Simulation summary

When monoclinic Pb8S5Se3 (space group C2/m) (C2/m order with 46% unlike pairs) is calculated with SOGGA11 (remark: doubtful: it includes the strain energy of another functional's geometry), the E − E(Cm order, 42% unlike pairs) is -1.254 meV/atom.
When triclinic HgIn2PbI3Cl (space group P1) (Cm order with 37% unlike pairs) is calculated with WC (remark: doubtful: it includes the strain energy of another functional's geometry), the E − E(Cm order, 42% unlike pairs) is 11.84 meV/atom.
When monoclinic Si3GeC4 (space group Cm) (Cm order with 33% unlike pairs) is calculated with GFN1-xTB (tight binding), the E − E(Cm order, 42% unlike pairs) is 3.220 meV/atom.
We ran PET-OMat-S+D3(BJ) (machine-learned potential) on triclinic W2MoSe3STe2 (space group P1) (Cm order with 17% unlike pairs) and found that its E − E(Cm order, 42% unlike pairs) is -5.869 meV/atom.